{"formula": "gaseous AlCl2(NiPr2)", "case": "name: dichloro(diisopropylamido)aluminium", "xc": "G0W0@ωB97X-D3(BJ)//ωB97X-D3(BJ)", "remark": "not checked against measurements", "electron binding energy of occupied level 8, numbered downward from the highest with degenerate levels taken together [eV]": 12.9, "electron binding energy of occupied level 9, numbered downward from the highest with degenerate levels taken together [eV]": 13.3, "electron binding energy of occupied level 10, numbered downward from the highest with degenerate levels taken together [eV]": 13.7, "electron binding energy of occupied level 11, numbered downward from the highest with degenerate levels taken together [eV]": 13.9, "electron binding energy of occupied level 12, numbered downward from the highest with degenerate levels taken together [eV]": 14.5, "electron binding energy of occupied level 13, numbered downward from the highest with degenerate levels taken together [eV]": 15.0}
{"formula": "gaseous ZnEt2(NMe3)", "case": "name: diethyl(trimethylamine)zinc", "xc": "G0W0@ωB97X-D3(BJ)//ωB97X-D3(BJ)", "remark": "not checked against measurements", "electron binding energy of occupied level 8, numbered downward from the highest with degenerate levels taken together [eV]": 13.5, "electron binding energy of occupied level 9, numbered downward from the highest with degenerate levels taken together [eV]": 13.5, "electron binding energy of occupied level 10, numbered downward from the highest with degenerate levels taken together [eV]": 13.8, "electron binding energy of occupied level 11, numbered downward from the highest with degenerate levels taken together [eV]": 13.9, "electron binding energy of occupied level 12, numbered downward from the highest with degenerate levels taken together [eV]": 14.0, "electron binding energy of occupied level 13, numbered downward from the highest with degenerate levels taken together [eV]": 14.3}